Calculated properties

- trigonal AsIn2N (space group No. 156), biaxially strained by +1% in the (0001) plane: DFT-PBEsol near-Fermi-level density of states (DOS, window half-width ≈ 0.2 eV) 0.190 states/eV per atom, average Fermi velocity 3.678 10⁵ m/s, total energy per atom referenced to zero strain 1.628 meV atom⁻¹, average in-plane stress (tensile positive) 1.271 GPa
- rhombohedral IrRu (space group No. 166): DFT (LDA) near-Fermi-level density of states (DOS, window half-width ≈ 0.2 eV) 0.892 states/eV per atom, average Fermi velocity 7.070 10⁵ m/s
- tetragonal CoFe3NiPt (space group No. 99): LDA (VWN) near-Fermi-level density of states (DOS, window half-width ≈ 0.2 eV) 1.036 states/eV per atom, spin polarization P close to the Fermi level -58.33 %, maximum local spin moment 2.671 μB
- monoclinic Ir3SeTe5 (space group No. 8), biaxially strained by -1.6% in the (010) plane: DFT-PBE near-Fermi-level density of states (DOS, window half-width ≈ 0.2 eV) 0.196 states/eV per atom, total energy per atom referenced to zero strain 7.114 meV atom⁻¹, average in-plane stress (tensile positive) -3.054 GPa
- tetragonal B2N4ScY (space group No. 123): DFT (LDA) near-Fermi-level density of states (DOS, window half-width ≈ 0.2 eV) 0.250 states/eV per atom
- LiTi3S6 (space group P-3m1): DFT (LDA) near-Fermi-level density of states (DOS, window half-width ≈ 0.2 eV) 0.369 states/eV per atom
- tetragonal AgCl2F2In (space group No. 99), under 3 GPa: PBE+D3(BJ) near-Fermi-level density of states (DOS, window half-width ≈ 0.2 eV) 0.204 states/eV per atom
- rhombohedral AlB3N2Sb2 (space group No. 160): RPBE near-Fermi-level density of states (DOS, window half-width ≈ 0.2 eV) 0.105 states/eV per atom